compound, space group, theory, DOS near E_F (about ±0.2 eV) [states/eV per atom]
CGePb2, No. 186, PBE+D3(BJ), 0.376